Calculated properties

Crystal	Symmetry	Theory	Remark	B/G ratio	P-wave velocity V<sub>P</sub> [km/s]	Transverse elastic wave velocity v<sub>t</sub> [km/s]	Average speed of sound [km/s]	Debye temperature [K]	Lower limit of lattice thermal conductivity [W/(m·K)]	experimental value
K<sub>3</sub>Na<sub>2</sub>SnAs<sub>3</sub>	Cmce, orthorhombic	r2SCAN+rVV10	-	1.72	3.60	2.06	2.29	221	0.45	-
C12H8N4Nd2O14	C2/c	r2SCAN+rVV10	-	1.97	4.24	2.33	2.60	343	0.97	-
Co<sub>2</sub>Pd<sub>6</sub>Cu	Fmmm, orthorhombic	r2SCAN	metallic, and in good metals electrons carry most of the heat	2.97	4.82	2.32	2.61	323	0.91	-
AlB2-type chromium diboride	P6/mmm, hexagonal	r2SCAN	metallic, and in good metals electrons carry most of the heat	1.15	9.71	6.16	6.78	1017	3.1	Debye temperature 690 K (calorimetric, corrected for antiferromagnetic magnon contribution, low-temperature heat capacity)